Calculated properties

Al3Y2Si2 (C2/m, no. 12), (001) slab, 19.3 Å film by r2SCAN+SOC => E_surf 1.3 J/m2